{"compound": "SiH(NMe2)3 adsorbed on Si0.5Ge0.5(100)-(2×1), with one Cl on each dimer atom", "system": "molecularly adsorbed at 0.82 per nm²", "method": "r²SCAN+rVV10", "remark": "the gap nearly closes, so it's sensitive to the cell and method; one random arrangement of the alloy", "net Bader charge on the adsorbate [e]": 0.03, "vacuum level shift on adsorption [eV]": 0.06}